First-principles data

formula & symmetry & theory & bulk modulus K [GPa] \\
\hline
Li2 O4 Rb2 Si1 & P$\bar{1}$ & r²SCAN & 52 \\
Cr1 Fe3 O16 V4 & P2/m & r2SCAN+U & 103 \\